formula & space group & system & theory & remark & on-site force constant of Cd (in any direction) [eV/Å²] \\
\hline
3C-SiC & F-43m & Cd on Si's site, charge -2 & PBEsol & from a small supercell, whose images affect the defect strongly & 15.3 \\